Calculated properties

When Ta3TiC4 (Pm-3m) is calculated with r2SCAN, the N(E) within ~0.4 eV of E$_F$ is 0.291 states/eV per atom.
When As$_{\mathrm{Ge}}$ (next to 2 Ge and 2 Sn) in Ge5 Sn1 (Imm2, orthorhombic) (10% As doping, in-plane biaxial strain of +1.6%, (100) orientation (pseudocubic {110})) is calculated with PBEsol, the N(E) within ~0.4 eV of E$_F$ is 0.247 states/eV per atom.
When Se substituting for N in Zr2N (P42/mnm) (1 in 8) is calculated with LAK, the N(E) within ~0.4 eV of E$_F$ is 0.407 states/eV per atom.
We ran optB86b-vdW on spinel Ni$_3$S$_4$ and found that its N(E) within ~0.4 eV of E$_F$ is 0.577 states/eV per atom.
When Sn$_{\mathrm{Mo}}$ in C1 Mo1 (P6$_3$/mmc, hexagonal) (1 of 18 replaced) is calculated with PBEsol, the N(E) within ~0.4 eV of E$_F$ is 0.357 states/eV per atom.
We ran PBEsol on As1 In3 P2 (P$\bar{3}$m1, trigonal) and found that its N(E) within ~0.4 eV of E$_F$ is 0.448 states/eV per atom, its arithmetic mean of the Voigt and Reuss shear moduli is 37.52 GPa, its VRH Young's modulus is 97.52 GPa, its elastic stiffness constant C$_{11}$ is 129.8 GPa, its elastic stiffness constant C$_{12}$ is 52.21 GPa and its elastic stiffness constant C$_{13}$ is 62.32 GPa.
We ran PBE on O$_{\mathrm{N}}$ in Hf1 N2 W1 (P$\bar{6}$m2, hexagonal) (1 of 18 replaced) and found that its N(E) within ~0.4 eV of E$_F$ is 0.398 states/eV per atom.
When As2 Hf2 Mn1 (Cm, monoclinic) is calculated with PBE, the N(E) within ~0.4 eV of E$_F$ is 0.602 states/eV per atom, the spin polarization ratio near the Fermi energy is 1.10 % and the max. atomic spin moment m$_s$ is 2.478 μ_B.
We ran PBEsol on Mo$_{\mathrm{Nb}}^{×}$ in Mo1 N4 Nb1 Ti2 (P$\bar{3}$m1, trigonal) (simulation box of 32 atoms) and found that its N(E) within ~0.4 eV of E$_F$ is 0.560 states/eV per atom.
We ran LDA on Sc3BIn (R-3m) (remark: doubtful) and found that its N(E) within ~0.4 eV of E$_F$ is 0.857 states/eV per atom.
We ran WC on V$_{\mathrm{Ru}}^{×}$ (site 3 of 4) in Nb2 Ru9 Ta1 (P4/mmm, tetragonal) (simulation box of 24 atoms) and found that its N(E) within ~0.4 eV of E$_F$ is 1.160 states/eV per atom.
When ordered NbWS$_{3.5}$Se$_{0.5}$ (P3m1, trigonal) is calculated with GFN1-xTB (tight binding) (remark: doubtful: the average over energy may be far from the value at the Fermi level itself, and can even change the other way), the N(E) within ~0.4 eV of E$_F$ is 0.533 states/eV per atom.
When a neutral As vacancy (site 2 of 4) in AgCu3As4S4 (Pm) (24-atom cell) is calculated with PBEsol, the N(E) within ~0.4 eV of E$_F$ is 0.234 states/eV per atom.
When Sn substituting for Zn (site 6 of 7) in Ag3Zn7 (P3m1) (14.3% Sn) is calculated with PW91 (remark: doubtful), the N(E) within ~0.4 eV of E$_F$ is 0.277 states/eV per atom.
When Ga$_{\mathrm{Co}}$ in Co3 Ge1 Pt1 Si3 (R3, rhombohedral) (doped with 8.33% gallium) is calculated with PBE, the N(E) within ~0.4 eV of E$_F$ is 0.458 states/eV per atom.
We ran r2SCAN on Ni$_{\mathrm{Pd}}$ in Fe1 Pd1 (R$\bar{3}$m, rhombohedral) (doped with 25% nickel) and found that its N(E) within ~0.4 eV of E$_F$ is 0.809 states/eV per atom, its spin polarization ratio near the Fermi energy is -68.67 %, its M$_{tot}$ per cell is 13.46 μ_B and its max. atomic spin moment m$_s$ is 3.046 μ_B.
We ran PBEsol on ordered Ta$_{0.5}$Nb$_{0.5}$Co$_2$ (F$\bar{4}$3m, cubic) and found that its N(E) within ~0.4 eV of E$_F$ is 1.455 states/eV per atom.
When C1 N1 Ti2 (R$\bar{3}$m, rhombohedral) is calculated with PBE, the N(E) within ~0.4 eV of E$_F$ is 0.306 states/eV per atom.
When C3 Ta4 (R3m, rhombohedral) is calculated with WC, the N(E) within ~0.4 eV of E$_F$ is 0.304 states/eV per atom.
We ran PBE on rock-salt YBi and found that its N(E) within ~0.4 eV of E$_F$ is 0.163 states/eV per atom.
We ran LDA on 2H-TaS$_2$ (remark: doubtful) and found that its N(E) within ~0.4 eV of E$_F$ is 0.617 states/eV per atom.
We ran PW91 on B2 CoFe (Pm-3m) (remark: doubtful) and found that its N(E) within ~0.4 eV of E$_F$ is 0.693 states/eV per atom and its spin polarization ratio near the Fermi energy is -54.83 %.
We ran PBE+D3(BJ) on Li3In (Fm-3m) and found that its N(E) within ~0.4 eV of E$_F$ is 0.400 states/eV per atom.
We ran PBEsol on V$_{\mathrm{Zr}}^{×}$ in Cu2 Sc1 Zr1 (P4/mmm, tetragonal) (simulation box of 32 atoms) and found that its N(E) within ~0.4 eV of E$_F$ is 0.972 states/eV per atom.
When Hf1 Nb1 S6 Sn1 (P3m1, trigonal) is calculated with r2SCAN, the N(E) within ~0.4 eV of E$_F$ is 0.233 states/eV per atom.
We ran PW91 on Te$_{\mathrm{Bi}}$ in Bi1 Ga2 Sb1 (R3m, rhombohedral) (doped with 14.3% tellurium) and found that its N(E) within ~0.4 eV of E$_F$ is 0.125 states/eV per atom.
We ran optB88-vdW on C3 Nb1 Ta1 V1 (P3m1, trigonal) and found that its N(E) within ~0.4 eV of E$_F$ is 0.448 states/eV per atom.
We ran r2SCAN on Ge$_{\mathrm{N}}$ in Ac1 N1 (P6$_3$mc, hexagonal) (1 of 24 replaced) and found that its N(E) within ~0.4 eV of E$_F$ is 0.271 states/eV per atom.
When a neutral W-on-Ta antisite in Ta3W4 (R3) (35-atom cell) is calculated with r2SCAN, the N(E) within ~0.4 eV of E$_F$ is 0.544 states/eV per atom.
When W$_{\mathrm{Ti}}$ in C2 Mo1 Ta2 Ti1 (P3m1, trigonal) (1 of 4 replaced) is calculated with WC, the N(E) within ~0.4 eV of E$_F$ is 0.412 states/eV per atom.
We ran r2SCAN on Cu$_{\mathrm{Sn}}^{×}$ (site 4 of 6) in Au1 Cu1 Sn2 (P3m1, trigonal) (simulation box of 36 atoms) and found that its N(E) within ~0.4 eV of E$_F$ is 0.336 states/eV per atom.
When ordered Hf$_{0.5}$Zr$_{0.5}$MoS$_4$ (Pm, monoclinic) is calculated with LDA (remark: doubtful), the N(E) within ~0.4 eV of E$_F$ is 0.191 states/eV per atom.